the gas-phase dissociative ionization e⁻ + PMe2(NHMe) → PMe(NHMe) + CH3⁺ + 2 e⁻ was studied in CCSD(T)//ωB97X-D3(BJ) (remark: not checked against measurements), where its thermochemical threshold energy at 0 K equals 12.74 eV. Within HSE06 ΔSCF, a Hf atom (bonded to 6 O at 1.96 to 2.42 Å; 0.4 Å into the amorphous La2O3 from the interface) in a stack of a-La2O3/a-HfO2 stack (remark: atoms' shifts narrowly missed their lab check; one small model of the interface; the frozen core made Hf's shifts 21% too large in test molecules; includes this model's interface dipole) is found to have a core-level Hf 4f binding-energy shift (relative to the mean line inside the amorphous HfO2) of -0.84 eV. An ordered monolayer of the aminosilane C15H36N2Si (O-H* + R-SiMe2(NMe2) → O-SiMe2R* + HNMe2, R = 11-aminoundecyl) on α-cristobalite SiO2(101) (4.9 single silanols/nm²) (2.45 × 10¹⁴ molecules/cm², 2 per cell) was studied in rev-vdW-DF2 (remark: this kind of calculation missed its lab check; such tilts were far too large), where its mean tilt of the tails from the surface normal equals 61 degrees. the gas-phase dissociative ionization e⁻ + CrOBr3 → CrOBr2 + Br⁺ + 2 e⁻ was studied in PBE0-D3(BJ)//ωB97X-D3(BJ) (remark: not checked against measurements), where its thermochemical threshold energy at 0 K equals 13.38 eV. Within ωB97M-V//ωB97X-D3(BJ), the gas-phase dissociative electron attachment e⁻ + PHMe → PH + CH3⁻ (remark: not checked against measurements) is found to have a thermochemical threshold energy at 0 K of 2.87 eV. Within ωB97M-V/SMD//B3LYP-D4, the aqueous cleavage of the Ti-N bond of Ti(OH)3-NHTi(OH)3 (a cluster model of the oxidised surface of a nitride of Ti) by HF2⁻ with NH4⁺ (3 further explicit waters, etchant at 1 mol/L, its parts already together, a path on which the metal first binds the new group) (remark: this method missed its lab check; the metal has fewer neighbors than in many solids, so may react far more easily than its film; the metal may hold too few waters; ωB97M-V's barriers on metals are below measured ones; forms with a further bridge, which can be much lower, were left out) is found to have a Gibbs energy barrier at 25 °C (largest rise from the reactants or any minimum reached first) of 28.4 kJ/mol and a log10 of the Eyring rate per bond in s⁻¹ (25 °C, 1 mol/L of preassociated etchant) of 7.8. an added Na atom in a-ZrO2 (q = +1, E_F = E_g/2 above the VBM, average of the lowest-energy sites of all cells) was studied in DFT (r2SCAN) (remark: not checked against measurements; a learned potential made the glass), where its solution energy (against bulk Na) equals -2.32 eV and its solution energy (against a free Na atom) equals -3.40 eV. aqueous [Zr(OH)4(H2O)2] (octahedral, singlet) was studied in ωB97M-V/SMD//B3LYP-D4 with 12 explicit outer waters, where its mean total intrinsic atomic orbital charge on the outer waters equals 0.02 e. the Ca-Pd-Sn compound CaPdSn2 [Cmcm] (crystal structure from r2SCAN, cell edges a, c, b in order of increasing length) was studied in DFT (r2SCAN), where its ballistic conductance per area (across the (001) plane) equals 0.429 ×10¹⁵ S/m², its ballistic conductance per area (across the (100) plane) equals 0.359 ×10¹⁵ S/m², its ballistic conductance per area (across the (010) plane) equals 0.373 ×10¹⁵ S/m², its ballistic conductance per area (across the (110) plane) equals 0.377 ×10¹⁵ S/m², its ballistic conductance per area (across the (101) plane) equals 0.411 ×10¹⁵ S/m² and its ballistic conductance per area (across the (011) plane) equals 0.453 ×10¹⁵ S/m². Within rev-vdW-DF2 on r2SCAN+rVV10 geometries, one V atom on a free-standing graphene monolayer with a divacancy and 4 substitutional N at its rim (remark: not checked against measurements; leaving the opening costs more) is found to have a barrier to pass through the sheet from where it lands of 0.19 eV. Within HSE06 on r2SCAN geometries, an O atom (bonded to 1 In, 1 Ga and 1 Zn; 2.93 Å from the defect) at an O vacancy (charge 0; the missing O was bonded to 1 Ga and 2 Zn; nearest metals Zn at 1.5 Å, Ga at 1.7 Å, Zn at 1.9 Å, Zn at 3.2 Å and Zn at 3.5 Å) in amorphous phase of InGaZnO4 (3 K/ps quench) (remark: such values missed their lab check; a learned potential made the glass) is found to have a quadrupole coupling C_Q of ¹⁷O of 5.62 MHz. polar orthorhombic (Pca21) HfO2 with In on 18.8% of the cation sites and compensating vacancies on 4.69% of the O sites (stress-free, one quasi-random Hf26In6O61 cell) was studied in DFT (LDA) (remark: not checked against measurements; the polar phase is strongly distorted), where its Hill bulk modulus equals 206 GPa and its Hill shear modulus equals 84 GPa.